First-principles data

| formula | theory | remark | result | experiment |
|---|---|---|---|---|
| a-Sc0.9Hf0.1O1.55/InP gate stack | r2SCAN with hybrid band edges | a learned potential made the glass; this method failed its lab check | electron barrier 2.581 eV; hole barrier 1.937 eV | - |
| Pt(111) in contact with CeO2(111) | r2SCAN+rVV10 with HSE06 band edges | - | electron barrier 0.95 eV | - |
| GaP(110)/Ag interface | r2SCAN with HSE06 band edges | this method failed a lab check: a barrier's change between two contacts on one III–V crystal; this method failed a lab check: a barrier's change between two nitrides or other such compounds on Si or Ge | electron barrier 1.40 eV; hole barrier 0.83 eV | Ag on GaP: Schottky barrier for electrons 1.2 eV (298 K, chemically prepared surface, photoresponse) |
| Ti(10-10)/monoclinic ZrO2(110) | r2SCAN+rVV10 with HSE06 band edges | this method failed a lab check: a barrier's change between two metals on one substrate | electron barrier 1.18 eV; hole barrier 4.02 eV | - |
| 1L PtSe2/NbSe2 | r2SCAN+rVV10 with HSE06 band edges | this method failed a lab check: a barrier's change between two contacts, against spectra | electron barrier 1.308 eV; hole barrier 0.434 eV | - |
| YSb(100)/hexagonal GaN(10-10) | r2SCAN+rVV10 with HSE06 band edges | this method failed a lab check: a barrier's change between two metals on one substrate | electron barrier 1.43 eV; hole barrier 1.77 eV | - |
| ScAl3(110)/Sc4C3(110) | r2SCAN+rVV10 with HSE06 band edges | this method failed a lab check: a barrier's change between two metals on one substrate | electron barrier 0.91 eV; hole barrier 0.06 eV | - |
| monolayer phosphorene on W(111) | r2SCAN+rVV10 with HSE06 band edges | the sheet didn't stay whole; this method failed a lab check: a barrier's change between two contacts, against spectra | electron barrier 0.844 eV; hole barrier 0.673 eV | - |